Simulation summary

Q: What does HSE06 give for tetragonal SrNi4P2 (space group P42/mnm) (remark: doubtful: it includes the strain energy of another functional's geometry)?
A: The ΔHf is -0.6 eV per atom.